Simulation summary

Crystal, Space group, Theory, Result, experiment
PbBi2Se4, No. 166, hybrid DFT (HSE06), calculated minimum direct energy gap 0.90 eV, band gap 0.32 eV
CdInSbSe, No. 160, HSE06+D3, calculated minimum direct energy gap 0.52 eV; ρ 5.79 g/cm^3; E_compound − E_competing phases 37 meV/atom, -
Ca6PbO8, Fm-3m, hybrid DFT (HSE06), calculated minimum direct energy gap 3.45 eV; calculated fundamental gap including spin–orbit effects 3.36 eV, -
barium cuprate, No. 63, r2SCAN+U, calculated minimum direct energy gap 1.64 eV, -
Cs2TeO4, Pnma, r2SCANh, calculated minimum direct energy gap 4.75 eV; calculated fundamental gap including spin–orbit effects 4.75 eV; ρ 4.56 g/cm^3; E_compound − E_competing phases -116 meV/atom, -
LaGaTeO6, No. 163, hybrid DFT (HSE06), calculated minimum direct energy gap 5.35 eV, -
Ag2HgSnTe4, No. 82, r2SCANh, calculated minimum direct energy gap 0.56 eV; ρ 6.41 g/cm^3; E_compound − E_competing phases -18 meV/atom, -
In2Te2S, No. 160, hybrid DFT (HSE06), calculated minimum direct energy gap 1.35 eV, -
Hf2TiO6, No. 136, r2SCAN0, calculated minimum direct energy gap 5.54 eV; ρ 7.93 g/cm^3; E_compound − E_competing phases 52 meV/atom, -
CdZn2S3, Cc, hybrid DFT (HSE06), calculated minimum direct energy gap 2.78 eV; ρ 4.34 g/cm^3; E_compound − E_competing phases 10 meV/atom, -
Te2Se, No. 186, hybrid DFT (HSE06), calculated minimum direct energy gap 0.85 eV, -
SrZnOSe, P63mc, hybrid DFT (HSE06), calculated minimum direct energy gap 3.19 eV, -
pyrochlore Cd2Ru2O7, -, DFT (r2SCAN), calculated minimum direct energy gap 0.49 eV, -
cubic GeTe, Fm-3m, hybrid DFT (HSE06), calculated minimum direct energy gap 0.44 eV; calculated fundamental gap including spin–orbit effects 0.30 eV; ρ 6.30 g/cm^3; E_compound − E_competing phases 55 meV/atom, "density 6.16 g/cm³ (cubic, 298 K); GeTe (R3m): optical gap 0.8 eV (crystalline, approximate absorption edge, probably Burstein-shifted above the true gap)"
orthorhombic calcium titanium oxide, No. 62, PBE0, calculated minimum direct energy gap 4.68 eV; ρ 4.08 g/cm^3; E_compound − E_competing phases -18 meV/atom, "smallest direct gap 3.5 eV (orthorhombic perovskite, Gamma-Gamma, approximate), density 4.03 g/cm³ (orthorhombic perovskite)"
ordered Ba0.5Ca0.5TiO3, No. 107, r2SCANh, calculated minimum direct energy gap 3.33 eV; calculated fundamental gap including spin–orbit effects 3.33 eV; ρ 4.96 g/cm^3; E_compound − E_competing phases 46 meV/atom, -